Simulation summary

We ran PBE0-D3(BJ)//ωB97X-D3(BJ) on the gas-phase dissociative ionization e⁻ + Rh(Me-amd)(C2H4)2 → Rh(Me-amd)(C2H4) + C2H4⁺ + 2 e⁻ (Me-amd: N,N'-dimethylacetamidinato) (remark: not checked against measurements) and found that its thermochemical threshold E_th(0 K) is 11.84 eV.

When the gas-phase dissociative electron attachment e⁻ + iPr-amd → (CH3)2CHNC(CH3)NC(CH3)2 + H⁻ (parent molecule: the neutral radical of the N,N'-diisopropylacetamidinato ligand) is calculated with PBE0-D3(BJ)//ωB97X-D3(BJ) (remark: not checked against measurements), the thermochemical threshold E_th(0 K) is 0.80 eV.

When the gas-phase dissociative electron attachment e⁻ + ZnMeBr → ZnMe⁻ + Br is calculated with B2GP-PLYP-D3(BJ)//ωB97X-D3(BJ) (remark: not checked against measurements), the thermochemical threshold E_th(0 K) is 3.32 eV.

We ran CCSD(T)//ωB97X-D3(BJ) on the Mo(C2H4)⁻ + CO⁺ ion-pair channel of gas-phase Mo(C2H4)(CO) under electron impact (remark: not checked against measurements; a ground state's spin is unsure) and found that its thermochemical threshold E_th(0 K) is 14.50 eV.

When the gas-phase ion-pair formation e⁻ + AlMe2(CH2SiMe3) → AlMe(CH2SiMe3)⁺ (rearranged) + CH3⁻ + e⁻ is calculated with B2GP-PLYP-D3(BJ)//ωB97X-D3(BJ) (remark: not checked against measurements), the thermochemical threshold E_th(0 K) is 9.18 eV.

When the gas-phase dissociative ionization e⁻ + W(C2Me2)(CO)4 → W(C2Me2)(CO)3 + CO⁺ + 2 e⁻ (C2Me2: 2-butyne) is calculated with PBE0-D3(BJ)//ωB97X-D3(BJ) (remark: not checked against measurements), the thermochemical threshold E_th(0 K) is 15.99 eV.

We ran B2GP-PLYP-D3(BJ)//ωB97X-D3(BJ) on the gas-phase ion-pair dissociation e⁻ + SiHF2Br → SiF2Br⁺ + H⁻ + e⁻ (remark: not checked against measurements) and found that its thermochemical threshold E_th(0 K) is 11.83 eV.

We ran PBE0-D3(BJ)//ωB97X-D3(BJ) on the gas-phase dissociative electron attachment e⁻ + AlMe2Et → AlMeEt + CH3⁻ (remark: not checked against measurements) and found that its thermochemical threshold E_th(0 K) is 3.44 eV.

When the gas-phase dissociative ionization e⁻ + IrCp(CO)(NCMe) → Ir(CO)(NCMe) + Cp⁺ + 2 e⁻ (NCMe: acetonitrile) is calculated with r²SCAN-D4//ωB97X-D3(BJ) (remark: not checked against measurements), the thermochemical threshold E_th(0 K) is 11.24 eV.

When the gas-phase dissociative ionization e⁻ + In(O)Me → InMe + O⁺ + 2 e⁻ is calculated with ωB97M-V//ωB97X-D3(BJ) (remark: not checked against measurements), the thermochemical threshold E_th(0 K) is 17.07 eV.

We ran r²SCAN-D4//ωB97X-D3(BJ) on the gas-phase ion-pair formation e⁻ + BMe2(OCH2CF3) → BMe(OCH2CF3)⁺ + CH3⁻ + e⁻ (remark: not checked against measurements) and found that its thermochemical threshold E_th(0 K) is 10.46 eV.

We ran PBE0-D3(BJ)//ωB97X-D3(BJ) on the gas-phase dissociative ionization e⁻ + BH2(iPr) → BH2⁺ + iPr + 2 e⁻ (remark: not checked against measurements) and found that its thermochemical threshold E_th(0 K) is 12.45 eV.

When the gas-phase dissociative ionization e⁻ + GeBr3 → GeBr2⁺ + Br + 2 e⁻ is calculated with B2GP-PLYP-D3(BJ)//ωB97X-D3(BJ) (remark: not checked against measurements), the thermochemical threshold E_th(0 K) is 11.08 eV.

We ran ωB97M-V//ωB97X-D3(BJ) on dissociative electron ionisation of an isolated LiH molecule (products: Li, H⁺, 2 e⁻) (remark: not checked against measurements) and found that its thermochemical threshold E_th(0 K) is 15.95 eV.

When the gas-phase ion-pair dissociation e⁻ + GaOCl → GaCl⁺ + O⁻ + e⁻ is calculated with B2GP-PLYP-D3(BJ)//ωB97X-D3(BJ) (remark: not checked against measurements), the thermochemical threshold E_th(0 K) is 11.61 eV.

We ran r²SCAN-D4//ωB97X-D3(BJ) on electron-impact ion-pair formation from gas-phase Nb(SH)2 yielding Nb(SH)⁺ and SH⁻ (remark: not checked against measurements) and found that its thermochemical threshold E_th(0 K) is 8.56 eV.

When the gas-phase reaction e + CH3OO → OCH3 + O⁺ + 2e (parent molecule: methylperoxyl radical) is calculated with PBE0-D3(BJ)//ωB97X-D3(BJ) (remark: not checked against measurements), the thermochemical threshold E_th(0 K) is 16.43 eV.

When the gas-phase ion-pair formation e⁻ + B2Br4 → BBr2BBr⁺ + Br⁻ + e⁻ (parent molecule: diboron tetrabromide) is calculated with r²SCAN-D4//ωB97X-D3(BJ) (remark: not checked against measurements), the thermochemical threshold E_th(0 K) is 8.03 eV.

We ran CCSD(T)//ωB97X-D3(BJ) on the gas-phase DI process e⁻ + IrF2(OH) → 2e⁻ + IrF2⁺ + OH (remark: not checked against measurements) and found that its thermochemical threshold E_th(0 K) is 13.13 eV.

When the gas-phase dissociative ionization e⁻ + SiF4(py) → SiF4 + pyridine⁺ + 2 e⁻ (py: pyridine) is calculated with r²SCAN-D4//ωB97X-D3(BJ) (remark: not checked against measurements), the thermochemical threshold E_th(0 K) is 9.25 eV.

We ran r²SCAN-D4//ωB97X-D3(BJ) on Rh⁺ production in the gas phase through e⁻ + RhCl → Rh⁺ + Cl + 2e⁻ (remark: not checked against measurements; an atom's spin-orbit lowering may be too small) and found that its thermochemical threshold E_th(0 K) is 11.28 eV.

When the gas-phase ion-pair formation e⁻ + Si(O)HMe → Si(O)Me⁺ + H⁻ + e⁻ is calculated with r²SCAN-D4//ωB97X-D3(BJ) (remark: not checked against measurements), the thermochemical threshold E_th(0 K) is 10.99 eV.

When the gas-phase dissociative electron attachment e⁻ + RhCp(CO)(CNMe) → RhCp(CO) + CNMe⁻ (as loosely held pieces) (CNMe: methyl isocyanide) is calculated with ωB97M-V//ωB97X-D3(BJ) (remark: not checked against measurements; a ground state's spin is unsure), the thermochemical threshold E_th(0 K) is 2.43 eV.

When the gas-phase dissociative ionization e⁻ + SiCl3(dmp) → SiCl3 + dmp⁺ (rearranged) + 2 e⁻ (dmp: 3-dimethylaminopropyl) is calculated with r²SCAN-D4//ωB97X-D3(BJ) (remark: not checked against measurements), the thermochemical threshold E_th(0 K) is 8.70 eV.